Computed values

When Sn2GeSi3N8 [Pm] (-1% biaxial strain in the (010) plane) is calculated with DFT (LDA), the hole eff. mass (directional harmonic avg.) is 1.972 m_0.
We ran DFT-r2SCAN on a two-dimensional (2D) nanosheet of germanium monosulfide (+1.2% biaxial strain in its plane) and found that its hole eff. mass (directional harmonic avg.) is 0.651 m_0, its E(ε) − E(0) is 1.500 meV atom⁻¹ and its average in-plane stress σ2D (+ tensile, − compressive) is 0.584 N/m.
We ran DFT (LDA) on Cd2HgF6 [Immm] (-1% biaxial strain in the (100) plane) (remark: doubtful) and found that its hole eff. mass (directional harmonic avg.) is 4.325 m_0.
When a two-dimensional (2D) nanosheet of molybdenum disulfide (+3% biaxial strain in its plane) is calculated with DFT-PBE, the hole eff. mass (directional harmonic avg.) is 1.715 m_0, the E(ε) − E(0) is 25.20 meV atom⁻¹ and the average in-plane stress σ2D (+ tensile, − compressive) is 4.402 N/m.
We ran DFT-PBE on MgCdZn2O4 [R3m] and found that its hole eff. mass (directional harmonic avg.) is 0.580 m_0.
When Sr2HfTiO6 [P4/mmm] (at 12 GPa) is calculated with optB88-vdW (remark: doubtful), the hole eff. mass (directional harmonic avg.) is 1.164 m_0.
We ran DFT-PBE on Sc2PbZrO6 [Pmn2_1] (+3% uniaxial strain along [100]) and found that its hole eff. mass (directional harmonic avg.) is 2.215 m_0, its E(ε) − E(0) is 4.882 meV atom⁻¹ and its stress along the uniaxial loading direction (positive for tension) is 4.197 GPa.
We ran DFT (LDA) on PbCdS2 [P3m1] (remark: doubtful) and found that its hole eff. mass (directional harmonic avg.) is 0.616 m_0.
When CdZnTe2 [R3m] is calculated with vdW-DF-cx+U, the hole eff. mass (directional harmonic avg.) is 0.186 m_0.
We ran DFT-PBE on InAlO3 [R3c] (remark: doubtful) and found that its hole eff. mass (directional harmonic avg.) is 2.808 m_0.
We ran rev-vdW-DF2 on WMoSTe3 [Pmc21] (+2% biaxial strain in the (001) plane) and found that its hole eff. mass (directional harmonic avg.) is 1.442 m_0, its E(ε) − E(0) is 9.468 meV atom⁻¹ and its half-trace of the in-plane stress tensor (compression negative) is 3.172 GPa.
When boron nitride [Fmm2] (-3% uniaxial strain along [010]) is calculated with rev-vdW-DF2, the hole eff. mass (directional harmonic avg.) is 0.918 m_0, the E(ε) − E(0) is 1.151 meV atom⁻¹ and the stress along the uniaxial loading direction (positive for tension) is -1.244 GPa.
When HfSnSe4 [I-4] (on the lattice of HfSnS4) is calculated with DFT-PBE, the hole eff. mass (directional harmonic avg.) is 0.655 m_0.
When Sc2PbSnO6 [R3] is calculated with DFT-PBEsol, the hole eff. mass (directional harmonic avg.) is 2.442 m_0, the VRH shear modulus G is 59.46 GPa, the polycrystalline Young's modulus (Hill) is 157.2 GPa, the elastic modulus C11 is 255.0 GPa and the elastic modulus C12 is 129.5 GPa.
When HfZr3O8 [Amm2] (+2.25% uniaxial strain along [010]) is calculated with DFT-PBE (remark: doubtful), the hole eff. mass (directional harmonic avg.) is 1.335 m_0.
When CaSnTi2O6 [P4mm] is calculated with DFT-PBEsol (remark: doubtful), the hole eff. mass (directional harmonic avg.) is 0.658 m_0.
When CoSbS [P213] (-2.4% biaxial strain in the (001) plane) is calculated with DFT-PBEsol, the hole eff. mass (directional harmonic avg.) is 0.444 m_0, the E(ε) − E(0) is 20.09 meV atom⁻¹ and the half-trace of the in-plane stress tensor (compression negative) is -8.720 GPa.
When Li2ZrTeO6 [R3] is calculated with DFT (LDA) (remark: doubtful), the hole eff. mass (directional harmonic avg.) is 2.492 m_0.
We ran DFT (LDA) on dolomite-type CaB2SnO6 and found that its hole eff. mass (directional harmonic avg.) is 2.586 m_0.
When CaZrTa2O8 [C2] (-0.5% biaxial strain in the (100) plane) is calculated with DFT-PBEsol, the hole eff. mass (directional harmonic avg.) is 1.931 m_0, the E(ε) − E(0) is 0.748 meV atom⁻¹ and the half-trace of the in-plane stress tensor (compression negative) is -1.753 GPa.
When Bi3Sb3Te4Se2 [P3m1] is calculated with DFT-PBE (remark: doubtful: the gap is so narrow that the bands may be inverted), the hole eff. mass (directional harmonic avg.) is 0.092 m_0.
We ran DFT (LDA) on LuTaO4 [Cmmm] (remark: doubtful) and found that its hole eff. mass (directional harmonic avg.) is 3.141 m_0.
When TiGeO4 [F-43m] is calculated with DFT-r2SCAN (remark: doubtful), the hole eff. mass (directional harmonic avg.) is 2.289 m_0.
We ran rev-vdW-DF2 on GaB5N6 [P-62m] (-2.4% biaxial strain in the (11-20) plane) and found that its hole eff. mass (directional harmonic avg.) is 0.964 m_0, its E(ε) − E(0) is 13.34 meV atom⁻¹ and its half-trace of the in-plane stress tensor (compression negative) is -9.314 GPa.
When cubic barium titanate [Pm-3m] is calculated with GLLB-SC (remark: doubtful), the hole eff. mass (directional harmonic avg.) is 1.349 m_0.
We ran DFT (LDA) on magnesium metasilicate perovskite (+1.5% uniaxial strain along [100]) and found that its hole eff. mass (directional harmonic avg.) is 1.400 m_0, its E(ε) − E(0) is 2.817 meV atom⁻¹ and its stress along the uniaxial loading direction (positive for tension) is 7.149 GPa.
When CdMg4S5 [R3m] is calculated with BLYP, the hole eff. mass (directional harmonic avg.) is 0.669 m_0.
When LuSiGeNbO8 [I-4m2] is calculated with DFT-r2SCAN (remark: doubtful), the hole eff. mass (directional harmonic avg.) is 2.951 m_0.
We ran vdW-DF-C09 on Sc5Al3N8 [Pm] and found that its hole eff. mass (directional harmonic avg.) is 0.424 m_0.
We ran DFT (LDA) on AlBN2 [P3m1] (+1% biaxial strain in the (0001) plane) and found that its hole eff. mass (directional harmonic avg.) is 0.842 m_0.
When Ga4SeS3 [P3m1] (-0.75% biaxial strain in the (0001) plane) is calculated with DFT (LDA), the hole eff. mass (directional harmonic avg.) is 0.325 m_0.
We ran DFT-PBEsol on Pb2SnTiO6 [P4mm] and found that its hole eff. mass (directional harmonic avg.) is 0.577 m_0, its VRH shear modulus G is 52.53 GPa, its polycrystalline Young's modulus (Hill) is 137.7 GPa and its ΔE (vs. Pmm2 phase) is -8.80 meV atom⁻¹.